crystal  space group  theory  optical dielectric constant (real part, 633 nm)  imaginary part of the dielectric function at 633 nm
P3 S4 Y8  C2/m, #12  r2SCAN  -2.0  4.3
Ag1 Ga1 Mg2  P4/mmm, #123  r2SCAN  -26  12
In4 Ni2 Sc3  P-6, #174  r2SCAN  2.9  25
In1 Rh1 Zr2  P4/mmm, #123  r2SCAN  2.3  19
Au1 Ir1 Zr4  P4/mmm, #123  r2SCAN  1.7  26
C2 In1 Mn4 Zn1  P-6m2, #187  r2SCAN  4.4  21
Sc4 Zr5  I4/mmm, #139  r2SCAN  -6.0  16
Zr2RuZn3  R-3m  r2SCAN  -1.3  22
Au1 Pt2 Zn3 Zr3  P-62m, #189  r2SCAN  2.4  32
YSc2Ag  Immm  r2SCAN  -0.69  15
La3Pd4Ge2Si2  Immm  r2SCAN  -0.36  8.7
Ag2 Ir1 Mg4  R-3m, #166  r2SCAN  -3.5  23